DFT results

When adsorbed HfI4 on clean RuAl(110) (1.00 intact molecules per nm²) is calculated with r²SCAN+rVV10 (remark: partly dissociated, with a bond stretched by over 18%), the min. d(Hf–Al), adsorbate Hf to surface Al is 2.97 Å, the min. d(I–Ru), adsorbate I to surface Ru is 2.85 Å, the min. d(I–Al), adsorbate I to surface Al is 2.83 Å, the min. d(Hf–Ru), adsorbate Hf to surface Ru is 2.52 Å and the maximum adsorption-induced Hf–I bond length change is 0.617 Å.